{"compound": "Co2PtIr2Al3", "space_group": "Pmm2, #25", "method": "DFT (PBEsol)", "enthalpy of formation [eV atom⁻¹]": -0.46}
{"compound": "YZn2Sn2", "space_group": "P4/nmm, #129", "method": "hybrid DFT (HSE06)", "computed bandgap [eV]": 0.00}
{"compound": "Mg (elemental magnesium)", "space_group": "I4/mmm, #139", "method": "WC", "average DOS within approximately ±0.2 eV of the Fermi level [states/eV per atom]": 0.421, "avg. Fermi velocity v_F [10⁵ m/s]": 10.72, "elastic modulus C11 [GPa]": 27.65, "elastic modulus C12 [GPa]": 40.72, "elastic modulus C13 [GPa]": 34.76, "elastic modulus C33 [GPa]": 51.55}
{"compound": "Ba4Zn6TlSiSn8", "space_group": "I-42m, #121", "method": "r²SCAN+SOC", "remark": "doubtful: it includes the strain energy of another functional's geometry", "enthalpy of formation [eV atom⁻¹]": -0.40}
{"compound": "W3ReO12", "space_group": "I4mm, #107", "method": "WC", "enthalpy of formation [eV atom⁻¹]": -2.07}
{"compound": "Y3Cu2Pd2Ga4", "space_group": "Cm", "system": "+1.5% biaxial strain in the (001) plane", "method": "DFT (r2SCAN)", "mean atomic volume [Å3/atom]": 18.6}
{"compound": "Mg4ZnCdO6", "space_group": "C2, #5", "method": "hybrid DFT (HSE06)", "enthalpy of formation [eV atom⁻¹]": -2.26}
{"compound": "Ru2Ga2Ge", "space_group": "P-3m1, #164", "method": "MACE-MPA-0 (machine-learned potential)", "lowest zone-centre optic mode frequency (negative when imaginary) [cm^-1]": 96.80}
{"compound": "Ag2SnSe2Te", "space_group": "Cmc21, #36", "system": "under 0.5 GPa pressure", "method": "hybrid DFT (HSE06)", "computed bandgap [eV]": 0.69}
{"compound": "Ti4ZrSe10", "space_group": "P-3m1", "system": "+2.25% shear strain between [1-100] and [11-20]", "method": "r²SCAN+D3(BJ)", "average DOS within approximately ±0.4 eV of the Fermi level [states/eV per atom]": 0.281, "strain energy per atom [meV per atom]": 1.526, "shear stress σ_s [GPa]": 1.015}
{"compound": "PdPt2Sb2", "space_group": "R-3m, #166", "system": "uniaxially strained by -1% along [11-20]", "method": "WC", "computed bandgap [eV]": 0.00}
{"compound": "Hf4VSSe9", "space_group": "P3m1, #156", "system": "in the unit cell of Hf4ZrSSe9", "method": "vdW-DF2", "average DOS within approximately ±0.4 eV of the Fermi level [states/eV per atom]": 0.257, "spin polarization near the Fermi level [%]": 66.03, "highest spin moment of any atom [μB]": 1.614}
{"compound": "Ba3SrFe2Se9", "space_group": "P3m1, #156", "system": "under 3 GPa pressure", "method": "DFT (LDA)", "remark": "not the ground state", "net magnetic moment μ [μB per atom]": 0.01}
{"compound": "WMnFeZn", "space_group": "F-43m, #216", "method": "DFT (PBEsol)", "lowest zone-centre optic mode frequency (negative when imaginary) [cm^-1]": 170.6}
{"compound": "Sr2Sn3O8", "space_group": "C2/m, #12", "method": "AM05", "enthalpy of formation [eV atom⁻¹]": -2.21}
{"compound": "MoFeIrGe", "space_group": "F-43m, #216", "method": "DFT (PBEsol)", "remark": "not the ground state; without LO-TO splitting", "highest Γ-point phonon frequency [cm^-1]": 218}
{"compound": "Co6HfTiNbSi6", "space_group": "Fmm2", "method": "PET-OMat-S (machine-learned potential)", "remark": "without LO-TO splitting", "highest Γ-point phonon frequency [cm^-1]": 522}
{"compound": "V3MoC4", "space_group": "I4/mmm", "method": "DFT (r2SCAN)", "mean atomic volume [Å3/atom]": 9.3}
{"compound": "PdPt2NiGe2", "space_group": "P3m1, #156", "system": "uniaxially strained by +1.5% along [1-100]", "method": "MACE-MPA-0 (machine-learned potential)", "mean atomic volume [Å3/atom]": 15.3}
{"compound": "Nb2CoNi2Si4", "space_group": "P3m1", "method": "PET-OMat-S (machine-learned potential)", "mean atomic volume [Å3/atom]": 14.7}
{"compound": "ordered NdIn0.5Ga0.5", "space_group": "P4/mmm, #123", "system": "in the unit cell of La2InGa", "method": "DFT (r2SCAN)", "spin polarization near the Fermi level [%]": 80.74, "highest spin moment of any atom [μB]": 3.183}
{"compound": "CrCo7", "space_group": "P4/mmm", "method": "DFT (PBEsol)", "remark": "doubtful", "crystal density [g/cc]": 9.328, "mean nearest-neighbour distance [Å]": 2.442, "cell length a [Å]": 4.900, "unit-cell parameter c [Å]": 3.444, "mean Co-site bond distance (CN = 12) [Å]": 2.445}
{"compound": "Fe7Pb", "space_group": "I4/mmm, #139", "method": "DFT (PBEsol)", "average DOS within approximately ±0.2 eV of the Fermi level [states/eV per atom]": 0.753, "spin polarization near the Fermi level [%]": -23.16, "highest spin moment of any atom [μB]": 2.480, "magnetocrystalline anisotropy energy (MAE, easy axis positive) [meV per atom]": -0.024, "MAE density (easy axis if positive) [MJ/m³]": -0.307, "local orbital moment on the most magnetic species [μB]": 0.057}
{"compound": "NiAl2", "space_group": "C2/m, #12", "system": "under biaxial strain of +1.5% in the (100) plane", "method": "DFT (r2SCAN)", "mean atomic volume [Å3/atom]": 13.5}